Crystal & Space group & Theory & Result \\
\hline
orthorhombic KHgP$_3$O$_9$ & No. 19 & DFT (r2SCAN) & 3p-projected electron count per K site in the occupied bands 6.0; band center ε_3p − E$_{VBM}$ of occupied K states -10.29 eV; 5d-projected electron count per Hg site in the occupied bands 9.9; band center ε_5d − E$_{VBM}$ of occupied Hg states -3.94 eV; 3p-projected electron count per P site in the occupied bands 1.1; band center ε_3p − E$_{VBM}$ of occupied P states -5.62 eV \\
tetragonal Pd$_6$GaBi & No. 123 & DFT (r2SCAN) & 4d-projected electron count per Pd site in the occupied bands 9.3; normalized first moment of the occupied Pd 4d projected density of states about E$_F$ -2.66 eV; 4s-projected electron count per Ga site in the occupied bands 1.3; normalized first moment of the occupied Ga 4s projected density of states about E$_F$ -6.35 eV; 4p-projected electron count per Ga site in the occupied bands 1.9; normalized first moment of the occupied Ga 4p projected density of states about E$_F$ -3.86 eV \\
hexagonal LaRh$_3$PtB & No. 191 & DFT (r2SCAN) & 5d-projected electron count per La site in the occupied bands 2.0; normalized first moment of the occupied La 5d projected density of states about E$_F$ -2.85 eV; 4f-projected electron count per La site in the occupied bands 0.2; normalized first moment of the occupied La 4f projected density of states about E$_F$ -1.89 eV; 4d-projected electron count per Rh site in the occupied bands 8.2; normalized first moment of the occupied Rh 4d projected density of states about E$_F$ -2.61 eV \\
tetragonal Li$_2$GeVO$_5$ & No. 129 & r2SCAN+U & 2p-projected electron count per O site in the occupied bands 5.0; band center ε_2p − E$_{VBM}$ of occupied O states -3.85 eV \\